DFT results

According to DFT (PBEsol), interstitial B at the ⟨100⟩ edge dislocation in Mo (Im-3m) (Burgers vector ⟨100⟩, line along ⟨011⟩, glide plane (011), one defect per 8.9 Å of line) has a distance between B and its closest neighboring atom at the core of 2.3 Å, a Löwdin charge on B at the dislocation core of -0.89 e, a lowest-energy site to core center distance of 1.0 Å and an excess Voronoi volume of its most stable site in the clean dislocation core of 12.2 %.